Formula & Symmetry & Theory & Remark & Result \\
\hline
As2SnZn & P-4m2, no. 115 & r2SCAN+SOC & The undoped crystal's own electrons and holes change the coefficient by 10 μV/K or more up to 10¹⁸ per cm³ at 300 K, up to 10¹⁹ at 600 K and up to 10²⁰ at 900 K, and the second set's often at heavier doping and lower temperature too. Those values, of which some even have their sign reversed, hang on the gap, and on giving electrons and holes the same relaxation time. r2SCAN usually makes a gap too narrow. HSE06 gives these bands a gap of 0.42 eV & undoped conductivity over relaxation time (a, 300 K) 0.11 ×10¹⁸ per Ω m s; undoped conductivity over relaxation time (a, 600 K) 0.74 ×10¹⁸ per Ω m s; undoped conductivity over relaxation time (a, 900 K) 2.3 ×10¹⁸ per Ω m s; undoped conductivity over relaxation time (c, 300 K) 0.056 ×10¹⁸ per Ω m s; undoped conductivity over relaxation time (c, 600 K) 0.48 ×10¹⁸ per Ω m s; undoped conductivity over relaxation time (c, 900 K) 1.6 ×10¹⁸ per Ω m s \\
Ca2Bi2O2Se3 & C2/m & HSE06+SOC & - & undoped conductivity over relaxation time (best conducting, 600 K) 0.00077 ×10¹⁸ per Ω m s; undoped conductivity over relaxation time (best conducting, 900 K) 0.037 ×10¹⁸ per Ω m s; undoped conductivity over relaxation time (second, 600 K) 0.00065 ×10¹⁸ per Ω m s; undoped conductivity over relaxation time (second, 900 K) 0.031 ×10¹⁸ per Ω m s; undoped conductivity over relaxation time (third, 600 K) 9.7e-05 ×10¹⁸ per Ω m s; undoped conductivity over relaxation time (third, 900 K) 0.0049 ×10¹⁸ per Ω m s \\
InSbSe3 & Cmc21 & r2SCAN+SOC & The undoped crystal's own electrons and holes change the coefficient by 10 μV/K or more up to 10¹⁸ per cm³ at 600 K and up to 10¹⁹ at 900 K, and the second set's often at heavier doping and lower temperature too. Those values, of which some even have their sign reversed, hang on the gap, and on giving electrons and holes the same relaxation time. r2SCAN usually makes a gap too narrow. HSE06 gives these bands a gap of 0.58 eV & undoped conductivity over relaxation time (a, 300 K) 0.00076 ×10¹⁸ per Ω m s; undoped conductivity over relaxation time (a, 600 K) 0.11 ×10¹⁸ per Ω m s; undoped conductivity over relaxation time (a, 900 K) 0.87 ×10¹⁸ per Ω m s; undoped conductivity over relaxation time (b, 300 K) 0.00038 ×10¹⁸ per Ω m s; undoped conductivity over relaxation time (b, 600 K) 0.042 ×10¹⁸ per Ω m s; undoped conductivity over relaxation time (b, 900 K) 0.27 ×10¹⁸ per Ω m s \\
BaCuSe2TeY & Cmcm, no. 63 & r2SCAN+SOC & The undoped crystal's own electrons and holes change the coefficient by 10 μV/K or more up to 10¹⁸ per cm³ at 900 K, and the second set's often at heavier doping and lower temperature too. Those values hang on the gap, and on giving electrons and holes the same relaxation time. r2SCAN usually makes a gap too narrow. HSE06 gives these bands a gap of 1.32 eV & undoped conductivity over relaxation time (600 K) 0.00060 ×10¹⁸ per Ω m s; undoped conductivity over relaxation time (900 K) 0.021 ×10¹⁸ per Ω m s \\
ordered Hg0.5Cd0.5Te & Pmn2_1, no. 31 & HSE06+SOC & - & undoped conductivity over relaxation time (a, 300 K) 0.00014 ×10¹⁸ per Ω m s; undoped conductivity over relaxation time (a, 600 K) 0.033 ×10¹⁸ per Ω m s; undoped conductivity over relaxation time (a, 900 K) 0.25 ×10¹⁸ per Ω m s; undoped conductivity over relaxation time (b, 300 K) 0.00012 ×10¹⁸ per Ω m s; undoped conductivity over relaxation time (b, 600 K) 0.029 ×10¹⁸ per Ω m s; undoped conductivity over relaxation time (b, 900 K) 0.22 ×10¹⁸ per Ω m s \\
AgAl2CuTe4 & I-42m, no. 121 & HSE06+SOC & - & undoped conductivity over relaxation time (a, 900 K) 0.0014 ×10¹⁸ per Ω m s; undoped conductivity over relaxation time (c, 900 K) 0.0010 ×10¹⁸ per Ω m s \\
stannite Cu2SiTe4Zn & - & HSE06+SOC & - & undoped conductivity over relaxation time (a, 600 K) 0.0012 ×10¹⁸ per Ω m s; undoped conductivity over relaxation time (a, 900 K) 0.035 ×10¹⁸ per Ω m s; undoped conductivity over relaxation time (c, 600 K) 0.0010 ×10¹⁸ per Ω m s; undoped conductivity over relaxation time (c, 900 K) 0.030 ×10¹⁸ per Ω m s \\
AgIn2SbTe2 & Cmc21 & HSE06+SOC & - & undoped conductivity over relaxation time (a, 300 K) 0.00062 ×10¹⁸ per Ω m s; undoped conductivity over relaxation time (a, 600 K) 0.054 ×10¹⁸ per Ω m s; undoped conductivity over relaxation time (a, 900 K) 0.29 ×10¹⁸ per Ω m s; undoped conductivity over relaxation time (b, 300 K) 0.0011 ×10¹⁸ per Ω m s; undoped conductivity over relaxation time (b, 600 K) 0.097 ×10¹⁸ per Ω m s; undoped conductivity over relaxation time (b, 900 K) 0.52 ×10¹⁸ per Ω m s \\
chalcopyrite CuGaSe2 & - & HSE06+SOC & - & undoped conductivity over relaxation time (900 K) 0.0015 ×10¹⁸ per Ω m s \\
tetragonal OPd & - & r2SCAN+SOC & The undoped crystal's own electrons and holes change the coefficient by 10 μV/K or more up to 10²¹ per cm³ at 300 K, up to 10²¹ at 600 K and up to 10²¹ at 900 K, and the second set's often at heavier doping and lower temperature too. Those values hang on the overlap, and on giving electrons and holes the same relaxation time. r2SCAN can close a real gap & undoped conductivity over relaxation time (a, 300 K) 39 ×10¹⁸ per Ω m s; undoped conductivity over relaxation time (a, 600 K) 48 ×10¹⁸ per Ω m s; undoped conductivity over relaxation time (a, 900 K) 57 ×10¹⁸ per Ω m s; undoped conductivity over relaxation time (c, 300 K) 25 ×10¹⁸ per Ω m s; undoped conductivity over relaxation time (c, 600 K) 34 ×10¹⁸ per Ω m s; undoped conductivity over relaxation time (c, 900 K) 43 ×10¹⁸ per Ω m s \\
Cu2S2SeZr & C2/m, no. 12 & HSE06+SOC & - & undoped conductivity over relaxation time (600 K) 3.1e-05 ×10¹⁸ per Ω m s; undoped conductivity over relaxation time (900 K) 0.0031 ×10¹⁸ per Ω m s \\
2H-WS2 & P63/mmc & HSE06+SOC & - & undoped conductivity over relaxation time (a, 900 K) 0.00095 ×10¹⁸ per Ω m s; undoped conductivity over relaxation time (c, 900 K) 0.00069 ×10¹⁸ per Ω m s \\
Sn4TeSe2S & P2/m & r2SCAN+SOC & The undoped crystal's own electrons and holes change the coefficient by 10 μV/K or more up to 10¹⁹ per cm³ at 300 K, up to 10²⁰ at 600 K and up to 10²⁰ at 900 K, and the second set's often at heavier doping and lower temperature too. Those values, of which some even have their sign reversed, hang on the overlap, and on giving electrons and holes the same relaxation time. r2SCAN can close a real gap. HSE06 gives these bands no gap & undoped conductivity over relaxation time (300 K) 12 ×10¹⁸ per Ω m s; undoped conductivity over relaxation time (600 K) 15 ×10¹⁸ per Ω m s; undoped conductivity over relaxation time (900 K) 20 ×10¹⁸ per Ω m s \\
Al4SiC4 & P63mc & r2SCAN+SOC & - & undoped conductivity over relaxation time (a, 900 K) 0.0025 ×10¹⁸ per Ω m s \\
AuScSnTe3 & P21/m & r2SCAN+SOC & The undoped crystal's own electrons and holes change the coefficient by 10 μV/K or more up to 10¹⁹ per cm³ at 600 K and up to 10²⁰ at 900 K, and the second set's often at heavier doping and lower temperature too. Those values hang on the gap, and on giving electrons and holes the same relaxation time. r2SCAN usually makes a gap too narrow. HSE06 gives these bands a gap of 0.54 eV & undoped conductivity over relaxation time (third, 300 K) 0.0057 ×10¹⁸ per Ω m s; undoped conductivity over relaxation time (third, 600 K) 0.30 ×10¹⁸ per Ω m s; undoped conductivity over relaxation time (third, 900 K) 1.5 ×10¹⁸ per Ω m s \\
CdSeTeZn & R3m, no. 160 & HSE06+SOC & - & undoped conductivity over relaxation time (900 K) 0.00063 ×10¹⁸ per Ω m s \\